Simulation summary

Q: What does TASK give for interstitial C near SiO2 on the (0001)/(000-1) faces of 4H-SiC, model 3 (SiO2/4H-SiC(0001) Si-face interface 1, 4.8 Å into the amorphous SiO2, neighbours 1 O, 1 Si at q = +2 and 1 O, 2 Si at q = -2) (remark: one site in one model; includes a wider rearrangement of the stack; the defect moves or rebonds away from this site; its depth differs with its charge; the same calculation in HSE06 missed its lab check)?
A: The spacing of the (q/q−1) and (q+1/q) charge transition levels, U_eff = ε(q/q−1) − ε(q+1/q), at q = +1 is -1.18 eV and the spacing of the (q/q−1) and (q+1/q) charge transition levels, U_eff = ε(q/q−1) − ε(q+1/q), at q = 0 is 4.70 eV.

Q: What does HISS give for interstitial O near the interface of monoclinic HfO2(001) on amorphous SiO2 (2.1 Å into the monoclinic HfO2 from interface 1, bonded to 1 O at charge +2, bonded to 1 Hf + 2 Si at charge -2) (remark: one site in one model; includes a wider rearrangement of the stack; the defect moves or rebonds away from this site; not converged with the cell's size; the same calculation in HSE06 missed its lab check)?
A: The spacing of the (q/q−1) and (q+1/q) charge transition levels, U_eff = ε(q/q−1) − ε(q+1/q), at q = -1 is -0.79 eV.

Q: What does HSE give for V_N near the Al2SiO5/GaN(0001) interface (in GaN, 6.2 Å from interface 2 (GaN (000-1), N face, against Al2SiO5), 4 Ga neighbours) (remark: one site in one model; this method missed its lab check)?
A: The spacing of the (q/q−1) and (q+1/q) charge transition levels, U_eff = ε(q/q−1) − ε(q+1/q), at q = +2 is -0.15 eV, the spacing of the (q/q−1) and (q+1/q) charge transition levels, U_eff = ε(q/q−1) − ε(q+1/q), at q = +1 is 2.63 eV and the spacing of the (q/q−1) and (q+1/q) charge transition levels, U_eff = ε(q/q−1) − ε(q+1/q), at q = 0 is 0.08 eV.

Task: estimate the HISS result for near-interfacial Cu_i defect in a SiO2/Si3N4 stack (0.5 Å into the amorphous SiO2 from interface 2, bonded to 2 N + 2 O at charge +2, bonded to 1 N + 1 O + 2 Si at charge -1) (remark: one site in one model; not converged with the cell's size; its depth differs with its charge; the same calculation in HSE06 missed its lab check).
Answer: spacing of the (q/q−1) and (q+1/q) charge transition levels, U_eff = ε(q/q−1) − ε(q+1/q), at q = 0 -0.84 eV

Q: What does TASK give for near-interface V_Al, SiO2 on the polar faces of Al0.25Ga0.75N (Al0.25Ga0.75N side of interface 2, the N-face (000-1) of Al0.25Ga0.75N facing SiO2, 3.9 Å in, 4 N neighbours) (remark: one site in one model; the defect moves or rebonds away from this site; not converged with the cell's size; a broken-symmetry spin state; the same calculation in HSE06 missed its lab check)?
A: The spacing of the (q/q−1) and (q+1/q) charge transition levels, U_eff = ε(q/q−1) − ε(q+1/q), at q = +2 is -0.65 eV and the spacing of the (q/q−1) and (q+1/q) charge transition levels, U_eff = ε(q/q−1) − ε(q+1/q), at q = +1 is 0.04 eV.

Task: estimate the HISS result for near-interface N_O in an a-SiO2/a-InGaZnO4 stack (mixed In/Si/Zn coordination (1/1/1), 0.3 Å inside a-SiO2 from interface 1) (remark: one site in one model; includes a wider rearrangement of the stack; not converged with the cell's size; the same calculation in HSE06 missed its lab check).
Answer: spacing of the (q/q−1) and (q+1/q) charge transition levels, U_eff = ε(q/q−1) − ε(q+1/q), at q = +2 -1.11 eV, spacing of the (q/q−1) and (q+1/q) charge transition levels, U_eff = ε(q/q−1) − ε(q+1/q), at q = +1 0.92 eV and spacing of the (q/q−1) and (q+1/q) charge transition levels, U_eff = ε(q/q−1) − ε(q+1/q), at q = 0 0.15 eV

Q: What does r²SCAN give for In on Al's site near the interface of Al2O3 on As-terminated In0.5Ga0.5As(001) (0.4 Å into the amorphous Al2O3 from interface 1, the upper As-terminated (001) face of In0.5Ga0.5As against Al2O3, at a site bonded to 4 O) (remark: one site in one model; includes a wider rearrangement of the stack; not converged with the cell's size; the same calculation in HSE06 missed its lab check)?
A: The spacing of the (q/q−1) and (q+1/q) charge transition levels, U_eff = ε(q/q−1) − ε(q+1/q), at q = -1 is -0.44 eV.

Task: estimate the HSE result for oxygen interstitial close to the amorphous Al2O3/amorphous In3GaZn2O8 interface (depth of 1.5 Å in amorphous Al2O3 from interface 2, 2 O neighbor(s) in charge state +2, 2 Al and 1 Ga neighbor(s) in charge state -2) (remark: one site in one model; not converged with the cell's size; its depth differs with its charge; this method missed its lab check).
Answer: spacing of the (q/q−1) and (q+1/q) charge transition levels, U_eff = ε(q/q−1) − ε(q+1/q), at q = +1 0.45 eV